Formula, Symmetry, Method, Reflectance (λ = 450 nm) [%], Reflectance (λ = 550 nm) [%], Reflectance (λ = 633 nm) [%], Reflectance (λ = 650 nm) [%]
monoclinic La4PNTe2, P2/m, r2SCAN+rVV10, 27, 26, 22, 21
orthorhombic ZrTiIr2, Cmcm, DFT (r2SCAN), 51, 51, 52, 52
orthorhombic TaIrPd2, Amm2, DFT (r2SCAN), 57, 57, 57, 57
BaPtAgBi2, P4/nmm, r2SCAN+rVV10, 44, 43, 39, 39
hexagonal YZnGe, P-6m2, DFT (r2SCAN), 42, 48, 52, 51
monoclinic Y2CoGe3, Cm, DFT (r2SCAN), 48, 51, 54, 54
tetragonal Sr2Ni3PdGe4, P-4m2, DFT (r2SCAN), 42, 53, 61, 62
Zr2RhGa, P21/m, DFT (r2SCAN), 46, 49, 54, 55